Calculated properties

Mg2Nb2O7(110) in #12, 5.2 Å film
functional: r²SCAN+SOC
EA: 3.32 eV

Na2LiRhH6(110) in #225, 10.2 Å film
functional: HSE06
EA: 2.21 eV

Cs2TlVSe4(001) in #121, 11.5 Å film
functional: HISS
EA: 3.51 eV

MgSn3O4, isolated sheet
functional: PBEsol
EA: 2.72 eV

FeSb2O6, (100) thin film, about 9 Å thick, with Se for the outermost O
functional: LDA
EA: 5.44 eV

LiSnBr3(010) in #11, 8.6 Å film
functional: r2SCAN
EA: 3.02 eV

tetragonal calcium chloride(101), 13.9 Å film
functional: r2SCAN
EA: 1.79 eV

Sr2Sc2O5(110) in #12, 7.7 Å film
functional: PBEsol
EA: 1.04 eV

Pb6Se5Te(10-10) in #164, 11.3 Å film
functional: MS0
EA: 4.06 eV

BaOsF6(11-20) in #166, 11.3 Å film
functional: r²SCAN+rVV10
EA: 5.25 eV

Cd2OSe(110) in #36, 10.8 Å film
functional: PBEsol
remark: doubtful: the cells may differ in a second way, such as a distortion that only some of them made, so their differences needn't come from the stated change
EA: 4.93 eV

AgHgSI(010) in #19, 3.8 Å film
functional: HSEsol
EA: 3.31 eV

Li6S2Se(101) in #139, 11.9 Å film
functional: vdW-DF
EA: 1.40 eV

Ce2N2Se in P-3m1, (10-11) surface, 6.1 Å film
functional: PBEsol
EA: 1.96 eV

ordered Mg0.2Cd0.4Hg0.4S(100) in #119, 4.1 Å film
functional: r2SCAN
EA: 3.96 eV

Ba2BiNbO6 in C2/m, (010) surface, 12.0 Å film
functional: mBEEF
EA: 2.49 eV